Simulation summary

reaction Ru(dmbd)(CO)3* → Ru(CH3C(CH)C(CH2)CH3)(CO)3* + H* on Ru(10-15) precovered with 1.2 dmbd per nm², 1.69 nm² cell, dmbd: 2,3-dimethylbutadiene by harmonic transition-state theory on r²SCAN+rVV10//rev-vdW-DF2 (remark: the same calculation in rev-vdW-DF2 missed its lab check on clean surfaces' barriers; an adsorbed state may be short-lived; may be too fast, as any rise to the separated fragments isn't counted) → base-10 logarithm of the forward reaction rate constant in s⁻¹ at 200 °C 8.0, base-10 logarithm of the forward reaction rate constant in s⁻¹ at 300 °C 8.6, base-10 logarithm of the forward reaction rate constant in s⁻¹ at 400 °C 9.0
reaction Me-amd* → CH3CNCH3* + CH3N* on Al/Cu-terminated θ-CuAl2(101), Me-amd: N,N'-dimethylacetamidinate by harmonic transition-state theory on RPBE//rev-vdW-DF2 → base-10 logarithm of the forward reaction rate constant in s⁻¹ at 200 °C -0.9, base-10 logarithm of the forward reaction rate constant in s⁻¹ at 300 °C 1.5, base-10 logarithm of the forward reaction rate constant in s⁻¹ at 400 °C 3.2, log10 of the reverse rate coefficient in s⁻¹ per surface site at 300 °C, for unit coverages of the reacting species 0.3
SiH2I2(ads) → SiH2I(ads) + I(ads) over F-precovered (12.3 per nm²) Ru/Si-terminated RuSi(110) of the CsCl type, 0.97 nm² of surface per periodic cell by harmonic transition-state theory on RPBE//rev-vdW-DF2 (remark: the surface itself rearranges; the layer rearranges into a lower form than its reference; an adsorbed state may be short-lived; it may split as it lands; the layer has a lower arrangement that the search missed; counts from the reactant's rearranged layer; the top may be too high, as its layer is in a higher form than the reactant's; may include a further rebuilding of the surface; only an estimate, as no saddle converged; further bonds break past the saddle; the reactant is unbound in this method, so this means little) → base-10 logarithm of the forward reaction rate constant in s⁻¹ at 200 °C -9.6, base-10 logarithm of the forward reaction rate constant in s⁻¹ at 300 °C -5.9, base-10 logarithm of the forward reaction rate constant in s⁻¹ at 400 °C -3.3
the reaction (CH3)3CNH2* → CH3C(CH2)(CH3)NH2* + H* on Ir(111) precovered with 6.8 Cl per nm², 1.03 nm² cell by harmonic transition-state theory on RPBE//rev-vdW-DF2 (remark: may be too fast, as any rise to the separated fragments isn't counted; the reactant is unbound in this method, so this means little) → base-10 logarithm of the forward reaction rate constant in s⁻¹ at 200 °C 4.5, base-10 logarithm of the forward reaction rate constant in s⁻¹ at 300 °C 5.9, base-10 logarithm of the forward reaction rate constant in s⁻¹ at 400 °C 6.9
formation of SiBr* and Br* from adsorbed SiBr2 on (010)-oriented ScSi with Sc/Si surface termination (Miller indices for c < a < b) by harmonic transition-state theory on optB88-vdW//rev-vdW-DF2 (remark: the same calculation in rev-vdW-DF2 missed its lab check on barriers; no saddle was found on the path) → base-10 logarithm of the forward reaction rate constant in s⁻¹ at 200 °C 13.0, base-10 logarithm of the forward reaction rate constant in s⁻¹ at 300 °C 13.1, base-10 logarithm of the forward reaction rate constant in s⁻¹ at 400 °C 13.1, log10 of the reactive uptake coefficient per gas-surface collision at T = 300 °C 0.0
reaction (Cp)* → cyclo[CCHCHCHCH]* + H* on Si-terminated hexagonal MoSi2(10-11) by harmonic transition-state theory on optB88-vdW//rev-vdW-DF2 (remark: the same calculation in rev-vdW-DF2 missed its lab check on barriers) → base-10 logarithm of the forward reaction rate constant in s⁻¹ at 200 °C -0.3, base-10 logarithm of the forward reaction rate constant in s⁻¹ at 300 °C 1.9, base-10 logarithm of the forward reaction rate constant in s⁻¹ at 400 °C 3.5, log10 of the reverse rate coefficient in s⁻¹ per surface site at 300 °C, for unit coverages of the reacting species -3.3
reaction AlH2(EtCp)* → AlH2* + (EtCp)* on Al-terminated NiAl(100) by harmonic transition-state theory on RPBE//rev-vdW-DF2 (remark: an adsorbate's ring lies on the surface, and has nearly left its metal; the barrier may be far too high, as the top wasn't joined to the reactant; no saddle, as the path falls straight to the products) → base-10 logarithm of the forward reaction rate constant in s⁻¹ at 200 °C 11.3, base-10 logarithm of the forward reaction rate constant in s⁻¹ at 300 °C 11.8, base-10 logarithm of the forward reaction rate constant in s⁻¹ at 400 °C 12.2
Al(CH3CH(CH2)CH3)3F* → Al(CH3CH(CH2)CH3)2F* + CH3CH(CH2)CH3* on the Al-terminated D0₂₃ ZrAl3(110) surface by harmonic transition-state theory on rev-vdW-DF2 (remark: this method missed its lab check on barriers) → base-10 logarithm of the forward reaction rate constant in s⁻¹ at 200 °C 6.1, base-10 logarithm of the forward reaction rate constant in s⁻¹ at 300 °C 7.3, base-10 logarithm of the forward reaction rate constant in s⁻¹ at 400 °C 8.1, log10 of the reverse rate coefficient in s⁻¹ per surface site at 300 °C, for unit coverages of the reacting species 4.2
surface reaction BH3_ads → BH2_ads + H_ads on Mo(110) with 4.5 × 10¹⁴ cm⁻² of preadsorbed N(CH3)2, 1.12 nm² of surface per periodic cell by harmonic transition-state theory on rev-vdW-DF2 (remark: this method missed its lab check on clean surfaces' barriers; the layer rearranges into a higher form than its reference, and a lower one may exist) → base-10 logarithm of the forward reaction rate constant in s⁻¹ at 200 °C 12.0, base-10 logarithm of the forward reaction rate constant in s⁻¹ at 300 °C 12.3, base-10 logarithm of the forward reaction rate constant in s⁻¹ at 400 °C 12.4, log10 of the reverse rate coefficient in s⁻¹ per surface site at 300 °C, for unit coverages of the reacting species 9.7
surface reaction NH* + O* → OH* + N* on the Co/Si-terminated CoSi2(110) surface by harmonic transition-state theory on r²SCAN+rVV10//rev-vdW-DF2 (remark: the same calculation in rev-vdW-DF2 missed its lab check on barriers) → log10 of the forward reaction rate per site in s⁻¹ at unit coverages and 200 °C -2.3, log10 of the forward reaction rate per site in s⁻¹ at unit coverages and 300 °C 0.3, log10 of the forward reaction rate per site in s⁻¹ at unit coverages and 400 °C 2.1, log10 of the reverse rate coefficient in s⁻¹ per surface site at 300 °C, for unit coverages of the reacting species 12.5
HCOOH(ads) → HCOO(ads) + H(ads) on MeCp-covered Rh(211) (1.7 MeCp/nm²), 1.78 nm² of surface per periodic cell by harmonic transition-state theory on rev-vdW-DF2 (remark: this method missed its lab check on clean surfaces' barriers; the layer has a lower arrangement that the search missed) → base-10 logarithm of the forward reaction rate constant in s⁻¹ at 200 °C 12.0, base-10 logarithm of the forward reaction rate constant in s⁻¹ at 300 °C 12.2, base-10 logarithm of the forward reaction rate constant in s⁻¹ at 400 °C 12.4, log10 of the reverse rate coefficient in s⁻¹ per surface site at 300 °C, for unit coverages of the reacting species 3.1
the reaction Al(CH3CH(CH2)CH3)2(dmap)* → Al(CH3CH(CH2)CH3)(dmap)* + CH3CH(CH2)CH3* on Al-terminated Ni2Al3(10-11), dmap: 1-dimethylamino-2-propoxide by harmonic transition-state theory on optB88-vdW//rev-vdW-DF2 (remark: the same calculation in rev-vdW-DF2 missed its lab check on barriers) → base-10 logarithm of the forward reaction rate constant in s⁻¹ at 200 °C 7.4, base-10 logarithm of the forward reaction rate constant in s⁻¹ at 300 °C 8.3, base-10 logarithm of the forward reaction rate constant in s⁻¹ at 400 °C 8.9, log10 of the reverse rate coefficient in s⁻¹ per surface site at 300 °C, for unit coverages of the reacting species 0.7, log10 of the reactive uptake coefficient per gas-surface collision at T = 300 °C 0.0
reaction Ni(CH2CHCH2)2* → Ni(CH2CHCH2)* + CH2CHCH2* on Ni-terminated δ-Ni2Si(100) (axes b < a < c) precovered with 4.8 I per nm², 1.05 nm² of surface per periodic cell by harmonic transition-state theory on rev-vdW-DF2 (remark: this method missed its lab check on clean surfaces' barriers; close to its periodic image, so may depend on the cell's size; the layer rearranges into a higher form than its reference, and a lower one may exist; may be too fast, as any rise to the separated fragments isn't counted) → base-10 logarithm of the forward reaction rate constant in s⁻¹ at 200 °C 8.4, base-10 logarithm of the forward reaction rate constant in s⁻¹ at 300 °C 9.0, base-10 logarithm of the forward reaction rate constant in s⁻¹ at 400 °C 9.4
reaction Ni(Me-amd)2* → Ni(CH3NC(CH3)NCH2)(Me-amd)* + H* on Ni/Si-terminated NiSi(010) (axes b < a < c), Me-amd: N,N'-dimethylacetamidinate by harmonic transition-state theory on optB88-vdW//rev-vdW-DF2 (remark: the same calculation in rev-vdW-DF2 missed its lab check on barriers; the surface itself rearranges; the barrier may be too low, as DFT didn't follow the whole path) → base-10 logarithm of the forward reaction rate constant in s⁻¹ at 200 °C 4.2, base-10 logarithm of the forward reaction rate constant in s⁻¹ at 300 °C 5.8, base-10 logarithm of the forward reaction rate constant in s⁻¹ at 400 °C 6.9, log10 of the reverse rate coefficient in s⁻¹ per surface site at 300 °C, for unit coverages of the reacting species 1.3, log10 of the reactive uptake coefficient per gas-surface collision at T = 300 °C 0.0
reaction Hf(NH3)Cp2Cl* → Hf(NH3)Cp2* + Cl* on Hf/N-terminated HfN(100) by harmonic transition-state theory on optB88-vdW//rev-vdW-DF2 (remark: the same calculation in rev-vdW-DF2 missed its lab check on barriers) → base-10 logarithm of the forward reaction rate constant in s⁻¹ at 200 °C 8.5, base-10 logarithm of the forward reaction rate constant in s⁻¹ at 300 °C 9.3, base-10 logarithm of the forward reaction rate constant in s⁻¹ at 400 °C 9.9, log10 of the reverse rate coefficient in s⁻¹ per surface site at 300 °C, for unit coverages of the reacting species 0.3
elementary step AlH(CH3)2* → Al(CH3)2* + H* on the Al/Sc-terminated Al3Sc(111) surface precovered by 2.5 acac nm⁻², 2.03 nm² cell, acac: acetylacetonate by harmonic transition-state theory on rev-vdW-DF2 (remark: this method missed its lab check on clean surfaces' barriers; the layer rearranges into a higher form than its reference, and a lower one may exist) → base-10 logarithm of the forward reaction rate constant in s⁻¹ at 200 °C 10.3, base-10 logarithm of the forward reaction rate constant in s⁻¹ at 300 °C 10.7, base-10 logarithm of the forward reaction rate constant in s⁻¹ at 400 °C 11.0, log10 of the reverse rate coefficient in s⁻¹ per surface site at 300 °C, for unit coverages of the reacting species 5.9, log10 of the reactive sticking coefficient at 300 °C, neglecting site blocking by the layer 0.0
reaction hfac* → CF3C(O)CC(CF3)O* + H* on Al/Cu-terminated η2-CuAl(001) (axes b < c < a), hfac: hexafluoroacetylacetonate by harmonic transition-state theory on optB88-vdW//rev-vdW-DF2 (remark: the same calculation in rev-vdW-DF2 missed its lab check on barriers; a much lower path may exist) → base-10 logarithm of the forward reaction rate constant in s⁻¹ at 200 °C -5.0, base-10 logarithm of the forward reaction rate constant in s⁻¹ at 300 °C -1.7, base-10 logarithm of the forward reaction rate constant in s⁻¹ at 400 °C 0.6, log10 of the reverse rate coefficient in s⁻¹ per surface site at 300 °C, for unit coverages of the reacting species 2.6
the reaction Ru(C6H6)(chd)* → Ru(C6H6)* + chd* on Al-terminated RuAl(100) precovered with 1.9 CH3CH(CH2)CH3 per nm², 1.61 nm² cell, chd: 1,3-cyclohexadiene by harmonic transition-state theory on r²SCAN+rVV10//rev-vdW-DF2 (remark: the same calculation in rev-vdW-DF2 missed its lab check on clean surfaces' barriers; no saddle, and the path may rise further; may be too fast, as any rise to the separated fragments isn't counted) → base-10 logarithm of the forward reaction rate constant in s⁻¹ at 200 °C -20.2, base-10 logarithm of the forward reaction rate constant in s⁻¹ at 300 °C -14.5, base-10 logarithm of the forward reaction rate constant in s⁻¹ at 400 °C -10.4, log10 of the reactive sticking coefficient at 300 °C, neglecting site blocking by the layer -26.8
the reaction SiH2I2* → SiH2I* + I* on Si-terminated TaSi2(10-12) precovered with 3.9 N(CH3)2 per nm², 1.53 nm² cell by harmonic transition-state theory on r²SCAN+rVV10//rev-vdW-DF2 (remark: the same calculation in rev-vdW-DF2 missed its lab check on clean surfaces' barriers; an adsorbed state may be short-lived; it may split as it lands; the layer rearranges into a higher form than its reference, and a lower one may exist; only an estimate, as no saddle converged) → base-10 logarithm of the forward reaction rate constant in s⁻¹ at 200 °C 3.9, base-10 logarithm of the forward reaction rate constant in s⁻¹ at 300 °C 5.3, base-10 logarithm of the forward reaction rate constant in s⁻¹ at 400 °C 6.3
reaction OH* → H* + O* on Si-terminated IrSi(011) (axes b < a < c) precovered with 15.3 Si per nm², 1.57 nm² of surface per periodic cell by harmonic transition-state theory on rev-vdW-DF2 (remark: this method missed its lab check on clean surfaces' barriers; the barrier may be too high, as the path starts above the reactants' lowest state; the surface itself rearranges; the layer is metastable) → base-10 logarithm of the forward reaction rate constant in s⁻¹ at 200 °C 5.2, base-10 logarithm of the forward reaction rate constant in s⁻¹ at 300 °C 6.4, base-10 logarithm of the forward reaction rate constant in s⁻¹ at 400 °C 7.3
SiH3N(CH3)2(ads) → SiH2N(CH3)2(ads) + H(ads) on Ti5Si3(0001) with mixed Si/Ti termination by harmonic transition-state theory on rev-vdW-DF2 (remark: this method missed its lab check on barriers; the program warned about an electronic state; it probably has a faster way to split) → base-10 logarithm of the forward reaction rate constant in s⁻¹ at 200 °C 10.2, base-10 logarithm of the forward reaction rate constant in s⁻¹ at 300 °C 10.7, base-10 logarithm of the forward reaction rate constant in s⁻¹ at 400 °C 11.1, log10 of the reverse rate coefficient in s⁻¹ per surface site at 300 °C, for unit coverages of the reacting species -0.2, log10 of the reactive uptake coefficient per gas-surface collision at T = 300 °C 0.0
reaction Ni(CH3N(CH2)CH2CH(CH3)O)(dmap)* → Ni(dmap)* + CH3N(CH2)CH2CH(CH3)O* on Ni(111), dmap: 1-dimethylamino-2-propoxide by harmonic transition-state theory on optB88-vdW//rev-vdW-DF2 (remark: the same calculation in rev-vdW-DF2 missed its lab check on barriers; the barrier may be too low, as DFT didn't follow the whole path) → base-10 logarithm of the forward reaction rate constant in s⁻¹ at 200 °C 5.1, base-10 logarithm of the forward reaction rate constant in s⁻¹ at 300 °C 6.5, base-10 logarithm of the forward reaction rate constant in s⁻¹ at 400 °C 7.4, log10 of the reverse rate coefficient in s⁻¹ per surface site at 300 °C, for unit coverages of the reacting species 6.0
splitting of adsorbed SiClF3 into adsorbed SiClF2 and one fluorine adatom on the silicon-terminated (210) face of HfSi (axis lengths b < c < a) by harmonic transition-state theory on optB88-vdW//rev-vdW-DF2 (remark: the same calculation in rev-vdW-DF2 missed its lab check on barriers; DFT didn't follow the whole path) → base-10 logarithm of the forward reaction rate constant in s⁻¹ at 200 °C 9.2, base-10 logarithm of the forward reaction rate constant in s⁻¹ at 300 °C 9.7, base-10 logarithm of the forward reaction rate constant in s⁻¹ at 400 °C 10.0, log10 of the reverse rate coefficient in s⁻¹ per surface site at 300 °C, for unit coverages of the reacting species -2.6, log10 of the reactive uptake coefficient per gas-surface collision at T = 300 °C -2.0
elementary step SiH2I2* → SiHI2* + H* on the Co/Si-terminated CoSi(100) surface precovered by 2.6 acac nm⁻², 1.56 nm² cell, acac: acetylacetonate by harmonic transition-state theory on RPBE//rev-vdW-DF2 (remark: it may split as it lands; the reactant is unbound in this method, so this means little) → base-10 logarithm of the forward reaction rate constant in s⁻¹ at 200 °C 11.8, base-10 logarithm of the forward reaction rate constant in s⁻¹ at 300 °C 12.0, base-10 logarithm of the forward reaction rate constant in s⁻¹ at 400 °C 12.2